Simulation summary

Calculations on a parallel-oriented WS₂ bilayer during a lateral shift of its top layer from AbA BcB to AbA CaC stacking (under a vertical pressure of 0.5 GPa, sites lettered from the bottom, anions in capitals) with optB86b-vdW (remark: not checked against measurements; this method probably binds layers somewhat too strongly) yield an interlayer slip barrier of 17.53 meV per unit cell and a barrier height per unit area along the sliding path of 2.016 meV/Å².